DFT results

CH4 adsorbed on low-cristobalite SiO2(101) with a surface Cl density of 4.9 nm⁻², molecular adsorption, coverage 0.61 nm⁻² by HSE06-D3//r2SCAN+rVV10 (remark: not checked against measurements) => Ead (negative values indicate attraction to the surface) -0.15 eV
amorphous InGaO_x (In/Ga = 1/2), Ga atom (bonded to 4 O at 1.83 to 1.88 Å) (the higher in coupling of 2 such), pristine structure from quench run 3 by HSE06 on r2SCAN geometries (remark: such values missed their lab check; a learned potential made the glass) => ⁷¹Ga QCC (C_Q) 6.8 MHz
a single Co adatom on two layers of pseudomorphic Ta on Mo(110) by RPBE (remark: the same calculation in r2SCAN+rVV10 missed its lab check on metal adatoms; functionals disagree on its spin; the added element's arrangement is assumed) => ΔE_ads from the free atom (negative = exothermic) -4.248 eV
fluorinated anatase TiO2(001) with 4.7 terminal F per nm², after adsorption of 3.1 HF per nm², cell area 1.28 nm² by r2SCAN+rVV10 (remark: a rebuilt layer, which a real surface needn't reach) => q_O from Bader analysis before modification, averaged over surface O that will bond to 2 added H -1.08 e, mean atoms-in-molecules (AIM) Bader charge after the modification for surface O having 2 added H in its coordination shell -1.21 e, initial mean bond distance to back-bonded Ti neighbours, intact bonds, for surface O that takes up 2 added H 1.825 angstrom, avg. O-Ti back bond length, modified surface, intact bonds, surface O with 2 added H 2.170 angstrom